Q: What does r2SCAN+rVV10 give for a freestanding (101)-oriented ZrO2 thin film 8 cation layers thick, cut from the ferroelectric orthorhombic Pca2_1 phase (c-axis polarization, 3 NH3 added to each side of the slab, in-plane cell area 37 Å²) (remark: not checked against measurements; it may have no barrier to the lower form; only metastable)?
A: The spacing between cation layers 7 and 8 (counted from the polarization's positive face) is 1.746 Å.

Q: What does r2SCAN+rVV10 give for a freestanding (100)-oriented Hf0.5Zr0.5O2 thin film 8 cation layers thick, cut from the ferroelectric orthorhombic Pca2_1 phase (c is the polar axis, cation planes alternate between Hf and Zr, equilibrium in-plane lattice, areas of the original cut, nothing adsorbed, face names follow the as-cut polarization) (remark: not checked against measurements; the film left that phase as it relaxed, and what it became depends on the search)?
A: The spacing between cation layers 7 and 8 (counted from the polarization's positive face) is 2.461 Å.